Calculated properties

intermetallic RuIr5 [C2/m], uniaxial [001] strain of -2.4% by MACE-MPA-0 (machine-learned potential) → volume 14 Å³ per atom
InAlO3 [R3c], +1% biaxial strain in the (0001) plane by PBE0@PBE → calculated smallest direct gap 4.419 eV